[DFT-LDA] HfPtS2Se2 in P2/m (remark: doubtful: it includes the strain energy of another functional's geometry): formation enthalpy = -0.97 eV atom⁻¹
[GLLB-SC] SnSSe, sheet, -1.2% uniaxial strain along a shortest lattice vector: conduction-band effective mass = 0.36 mₑ